Computed values

Compound & Space group & System & Method & Result \\
\hline
tetragonal EuPd$_{2}$In$_{7}$ & #139 & Mössbauer signal from 151Eu nuclei & r2SCAN & δ$_{IS}$ (Eu, rel. to EuF$_{3}$) -8.8 mm/s; Mössbauer quadrupole coupling of europium 2.50 mm/s; principal component of the electric field gradient at the europium site 1.99 ×10²¹ V/m²; Eu-site field-gradient asymmetry parameter 0.02 \\
hexagonal EuRh$_{3}$B$_{2}$ & #191 & Mössbauer signal from 151Eu nuclei & r2SCAN & δ$_{IS}$ (Eu, rel. to EuF$_{3}$) -6.0 mm/s; Mössbauer quadrupole coupling of europium 44.26 mm/s; principal component of the electric field gradient at the europium site 35.2 ×10²¹ V/m²; Eu-site field-gradient asymmetry parameter 0.00 \\
tetragonal EuSnP & #129 & Mössbauer signal from 151Eu nuclei & r2SCAN+rVV10 & δ$_{IS}$ (Eu, rel. to EuF$_{3}$) -8.5 mm/s; Mössbauer quadrupole coupling of europium 17.51 mm/s; principal component of the electric field gradient at the europium site 13.9 ×10²¹ V/m²; Eu-site field-gradient asymmetry parameter 0.00 \\
rhombohedral EuSn$_{3}$I$_{8}$ & #166 & Mössbauer signal from 151Eu nuclei & r2SCAN+rVV10 & δ$_{IS}$ (Eu, rel. to EuF$_{3}$) -12.9 mm/s; Mössbauer quadrupole coupling of europium -0.85 mm/s; principal component of the electric field gradient at the europium site -0.68 ×10²¹ V/m²; Eu-site field-gradient asymmetry parameter 0.00 \\
cubic EuCu$_{3}$Fe$_{4}$O$_{12}$ & #204 & Mössbauer signal from 151Eu nuclei & r2SCAN & δ$_{IS}$ (Eu, rel. to EuF$_{3}$) -1.9 mm/s \\
monoclinic Eu$_{2}$W$_{3}$O$_{12}$ & #15 & Mössbauer signal from 151Eu nuclei & r2SCAN & δ$_{IS}$ (Eu, rel. to EuF$_{3}$) 1.5 mm/s \\
monoclinic Sr$_{2}$EuAmO$_{6}$ & #14 & Mössbauer signal from 151Eu nuclei & r2SCAN & δ$_{IS}$ (Eu, rel. to EuF$_{3}$) 2.2 mm/s \\
orthorhombic Eu & #67 & Mössbauer signal from 151Eu nuclei & r2SCAN & δ$_{IS}$ (Eu, rel. to EuF$_{3}$) -6.2 mm/s; Mössbauer quadrupole coupling of europium 1.60 mm/s; principal component of the electric field gradient at the europium site 1.28 ×10²¹ V/m²; Eu-site field-gradient asymmetry parameter 0.16 \\
tetragonal BaEuH$_{2}$Br$_{2}$ & #99 & Mössbauer signal from 151Eu nuclei & r2SCAN & δ$_{IS}$ (Eu, rel. to EuF$_{3}$) -13.9 mm/s; Mössbauer quadrupole coupling of europium 5.85 mm/s; principal component of the electric field gradient at the europium site 4.65 ×10²¹ V/m²; Eu-site field-gradient asymmetry parameter 0.00 \\
tetragonal ordered Rb$_{0.5}$K$_{0.5}$EuBi & #99 & Mössbauer signal from 151Eu nuclei & r2SCAN+rVV10 & δ$_{IS}$ (Eu, rel. to EuF$_{3}$) -9.4 mm/s; Mössbauer quadrupole coupling of europium 4.44 mm/s; principal component of the electric field gradient at the europium site 3.53 ×10²¹ V/m²; Eu-site field-gradient asymmetry parameter 0.03 \\
tetragonal EuAu$_{2}$Si$_{2}$ & #139 & Mössbauer signal from 151Eu nuclei & r2SCAN & δ$_{IS}$ (Eu, rel. to EuF$_{3}$) -9.4 mm/s; Mössbauer quadrupole coupling of europium 0.45 mm/s; principal component of the electric field gradient at the europium site 0.36 ×10²¹ V/m²; Eu-site field-gradient asymmetry parameter 0.28 \\
tetragonal Li$_{2}$EuGeS$_{4}$ & #121 & Mössbauer signal from 151Eu nuclei & r2SCAN & δ$_{IS}$ (Eu, rel. to EuF$_{3}$) -13.4 mm/s; Mössbauer quadrupole coupling of europium -1.82 mm/s; principal component of the electric field gradient at the europium site -1.45 ×10²¹ V/m²; Eu-site field-gradient asymmetry parameter 0.00 \\
rhombohedral PbEuBr$_{4}$ & #166 & Mössbauer signal from 151Eu nuclei & r2SCAN+rVV10 & δ$_{IS}$ (Eu, rel. to EuF$_{3}$) -13.4 mm/s; Mössbauer quadrupole coupling of europium 6.03 mm/s; principal component of the electric field gradient at the europium site 4.80 ×10²¹ V/m²; Eu-site field-gradient asymmetry parameter 0.00 \\
LaEuPd2 & Amm2 & 151Eu Mössbauer spectrum & r2SCAN & δ$_{IS}$ (Eu, rel. to EuF$_{3}$) -4.7 mm/s; Mössbauer quadrupole coupling of europium -0.78 mm/s; principal component of the electric field gradient at the europium site -0.62 ×10²¹ V/m²; Eu-site field-gradient asymmetry parameter 0.29 \\
K2EuP2S7 & C2 & 151Eu Mössbauer spectrum & r2SCAN+rVV10 & δ$_{IS}$ (Eu, rel. to EuF$_{3}$) -4.9 mm/s \\
orthorhombic EuMnOSe & #36 & Mössbauer signal from 151Eu nuclei & r2SCAN & δ$_{IS}$ (Eu, rel. to EuF$_{3}$) -11.4 mm/s; Mössbauer quadrupole coupling of europium -18.70 mm/s; principal component of the electric field gradient at the europium site -14.9 ×10²¹ V/m²; Eu-site field-gradient asymmetry parameter 0.75 \\
tetragonal Ca$_{3}$EuMn$_{2}$O$_{8}$ & #99 & Mössbauer signal from 151Eu nuclei & r2SCAN & δ$_{IS}$ (Eu, rel. to EuF$_{3}$) -4.9 mm/s \\
tetragonal EuCoGe$_{3}$ & #107 & Mössbauer signal from 151Eu nuclei & r2SCAN & δ$_{IS}$ (Eu, rel. to EuF$_{3}$) -8.7 mm/s; Mössbauer quadrupole coupling of europium 2.52 mm/s; principal component of the electric field gradient at the europium site 2.01 ×10²¹ V/m²; Eu-site field-gradient asymmetry parameter 0.09 \\
tetragonal BaEuCu$_{2}$Te$_{2}$F$_{2}$ & #99 & Mössbauer signal from 151Eu nuclei & r2SCAN & δ$_{IS}$ (Eu, rel. to EuF$_{3}$) -14.3 mm/s; Mössbauer quadrupole coupling of europium 9.37 mm/s; principal component of the electric field gradient at the europium site 7.46 ×10²¹ V/m²; Eu-site field-gradient asymmetry parameter 0.00 \\
TlEuMo2O8 & P4/nnc & 151Eu Mössbauer spectrum & r2SCAN & δ$_{IS}$ (Eu, rel. to EuF$_{3}$) 1.0 mm/s \\
tetragonal EuYb$_{2}$SbBr$_{3}$ & #123 & Mössbauer signal from 151Eu nuclei & r2SCAN+rVV10 & δ$_{IS}$ (Eu, rel. to EuF$_{3}$) -11.8 mm/s; Mössbauer quadrupole coupling of europium -21.08 mm/s; principal component of the electric field gradient at the europium site -16.8 ×10²¹ V/m²; Eu-site field-gradient asymmetry parameter 0.00 \\
monoclinic EuAgScS$_{3}$ & #12 & Mössbauer signal from 151Eu nuclei & r2SCAN & δ$_{IS}$ (Eu, rel. to EuF$_{3}$) -11.4 mm/s; Mössbauer quadrupole coupling of europium -8.13 mm/s; principal component of the electric field gradient at the europium site -6.47 ×10²¹ V/m²; Eu-site field-gradient asymmetry parameter 0.81 \\
Eu(BH4)3 & Fm-3c & 151Eu Mössbauer spectrum & r2SCAN & δ$_{IS}$ (Eu, rel. to EuF$_{3}$) 0.1 mm/s \\
tetragonal EuMnNH$_{2}$ & #123 & Mössbauer signal from 151Eu nuclei & r2SCAN & δ$_{IS}$ (Eu, rel. to EuF$_{3}$) -7.1 mm/s \\
monoclinic Ce$_{2}$EuSi$_{2}$S$_{8}$ & #9 & Mössbauer signal from 151Eu nuclei & r2SCAN & δ$_{IS}$ (Eu, rel. to EuF$_{3}$) -12.5 mm/s; Mössbauer quadrupole coupling of europium -12.26 mm/s; principal component of the electric field gradient at the europium site -9.75 ×10²¹ V/m²; Eu-site field-gradient asymmetry parameter 0.45 \\
Ca3EuTi4O12 & Pm & 151Eu Mössbauer spectrum & r2SCAN & δ$_{IS}$ (Eu, rel. to EuF$_{3}$) -8.1 mm/s \\
hexagonal EuAg$_{2}$Zn$_{3}$ & #191 & Mössbauer signal from 151Eu nuclei & r2SCAN & δ$_{IS}$ (Eu, rel. to EuF$_{3}$) -8.6 mm/s; Mössbauer quadrupole coupling of europium 9.35 mm/s; principal component of the electric field gradient at the europium site 7.44 ×10²¹ V/m²; Eu-site field-gradient asymmetry parameter 0.00 \\
Cs2EuSnCl6 & Fm-3m & 151Eu Mössbauer spectrum & r2SCAN+rVV10 & δ$_{IS}$ (Eu, rel. to EuF$_{3}$) -12.7 mm/s; Mössbauer quadrupole coupling of europium 0.00 mm/s \\
orthorhombic Na$_{3}$SrEu$_{2}$BiSb$_{2}$ & #38 & Mössbauer signal from 151Eu nuclei & r2SCAN+rVV10 & δ$_{IS}$ (Eu, rel. to EuF$_{3}$) -11.7 mm/s; Mössbauer quadrupole coupling of europium 13.81 mm/s; principal component of the electric field gradient at the europium site 11.0 ×10²¹ V/m²; Eu-site field-gradient asymmetry parameter 0.05 \\
triclinic C$_{6}$H$_{14}$ClEuN$_{10}$O$_{7}$ & #2 & Mössbauer signal from 151Eu nuclei & r2SCAN+rVV10 & δ$_{IS}$ (Eu, rel. to EuF$_{3}$) 0.6 mm/s \\
hexagonal EuCdSn & #186 & Mössbauer signal from 151Eu nuclei & r2SCAN & δ$_{IS}$ (Eu, rel. to EuF$_{3}$) -10.6 mm/s; Mössbauer quadrupole coupling of europium 0.02 mm/s; principal component of the electric field gradient at the europium site 0.013 ×10²¹ V/m²; Eu-site field-gradient asymmetry parameter 0.00 \\
Eu$_{2}$Hf$_{2}$O$_{7}$ pyrochlore & - & Mössbauer signal from 151Eu nuclei & r2SCAN & δ$_{IS}$ (Eu, rel. to EuF$_{3}$) 0.0 mm/s \\